Cs2NaVO4 [P21/m], neutral Cs-on-Na antisite, 32-atom cell / r2SCAN / theoretical largest E_g near the Fermi energy: 4.356 eV / theoretical HOMO-LUMO energy gap ΔE_HL: 4.356 eV
ordered CuBS1.5Se0.5 [C2], Pd on the Cu site (PdCu), 1 in 8 / LC-ωPBE (remark: doubtful) / theoretical largest E_g near the Fermi energy: 6.095 eV